Within r2SCAN meta-GGA, the (001) face of Sn6Au2Mn (#71) (7.1 Å film) is found to have a magnetization M of 0.3 μB/atom.
The (11-20) face of FeRuSrO6 (#149) (5.0 Å film) was studied in r2SCAN+rVV10, where its magnetization M equals 0.4 μB/atom.
PtNi3 (R-3m) was studied in r2SCAN+rVV10, where its magnetization M equals 0.7 μB/atom. When Ni0.75Pt0.25 (alloy) is measured, the saturation moment per atom is 0.44 μB.
Within r2SCAN+D3(BJ)-ATM, the (100) face of VCs2F4 (#139) (6.3 Å film) (remark: not the ground state) is found to have a magnetization M of 0.4 μB/atom.
An atomically thin sheet of MnCrSe4 (#10) (2 layers) was studied in HISS, where its magnetization M equals 0.9 μB/atom.
Within GGA-PBEsol, CoNi (C2/m) is found to have a magnetization M of 1.1 μB/atom. Measurements on CoNi (Fm-3m) find a saturation moment per atom of 1.2 μB (extrapolated to 0 K and infinite field, magnetic induction).
Within HISS, the (10-11) surface of BaFe2H6 (P6/mmm) (12.3 Å film) is found to have a magnetization M of 0.6 μB/atom.
Within GGA-PBEsol, a (100) thin film of Ni5Pd4Fe4 (about 9 Å thick (on the ordered crystal's own axes), with Mn for the outermost Fe) is found to have a magnetization M of 1.4 μB/atom.
Within r2SCAN meta-GGA, the (11-20) face of VLa2MgO6 (#148) (11.1 Å film) is found to have a magnetization M of 0.1 μB/atom.
Within SOGGA, BaDy2NiO5 (Immm) is found to have a magnetization M of 1.2 μB/atom.
Al3NiCo2 (#156) was studied in PBEsol+SOC, where its magnetization M equals 0.4 μB/atom.
Within r2SCAN meta-GGA, the (11-20) face of NiCoRu2 (#166) (5.2 Å film) is found to have a magnetization M of 1.0 μB/atom.
Within r2SCAN+D3(BJ), Sn2VS2Se4 (#8) is found to have a magnetization M of 0.1 μB/atom.
Within GGA-PBEsol, the (001) face of rock-salt BiGd (12.6 Å film) is found to have a magnetization M of 3.5 μB/atom.
Within N12, Mn3B4 (#71) is found to have a magnetization M of 0.8 μB/atom.
Within r2SCAN meta-GGA, the (100) face of Pt5Co (#65) (7.7 Å film) is found to have a magnetization M of 0.5 μB/atom.
Within GGA-PBEsol, the (110) face of Mn2VNb (#123) (4.1 Å film) (remark: doubtful) is found to have a magnetization M of 0.4 μB/atom.
The (100) face of Fe13Si2 (#12) (11.3 Å film) was studied in WC, where its magnetization M equals 1.8 μB/atom.
Within DFT-LDA, a (110) thin film of AlMn2Mo (about 8 Å thick, with In for the outermost Al) is found to have a magnetization M of 0.5 μB/atom.
The (100) surface of TiCo3 (I4/mmm) (5.3 Å film) was studied in GGA-PBEsol, where its magnetization M equals 0.7 μB/atom.
Within vdW-DF, the (100) surface of V4W5 (I4/mmm) (9.2 Å film) is found to have a magnetization M of 0.4 μB/atom.
Within OFR2, Al2Cu2Co (#139) is found to have a magnetization M of 0.3 μB/atom.
Within r2SCAN meta-GGA, the (0001) surface of MnPt3 (P63/mmc) (6.7 Å film) is found to have a magnetization M of 1.2 μB/atom.
RhCs4O4 (#12) was studied in r2SCAN meta-GGA, where its magnetization M equals 0.3 μB/atom.
ZnAgCr4Te5Se3 (#8) was studied in HISS, where its magnetization M equals 0.8 μB/atom.
Within GGA-PBEsol, the (010) face of GdSeO3Cl (#62) (3.5 Å film) is found to have a magnetization M of 1.2 μB/atom.
The (100) surface of YFeIrSi2 (I-4m2) (4.0 Å film) was studied in HSE06 hybrid DFT, where its magnetization M equals 0.6 μB/atom.
The (11-20) face of CoIr3Ru3 (#160) (5.3 Å film) was studied in GGA-PBEsol, where its magnetization M equals 0.2 μB/atom.
Within WC, the (010) surface of Ag2Cr2SiS6 (C2/m) (5.1 Å film) (remark: not the ground state) is found to have a magnetization M of 0.5 μB/atom.
The (100) surface of GdZnAsO (P4/nmm) (5.9 Å film) was studied in GGA-PBEsol, where its magnetization M equals 1.8 μB/atom.
The (001) face of VNiO4 (#12) (12.0 Å film) was studied in r2SCAN meta-GGA, where its magnetization M equals 0.2 μB/atom.
Within rVV10, an atomically thin sheet of Mn2PbI6 (#12) (1 layer) is found to have a magnetization M of 1.1 μB/atom.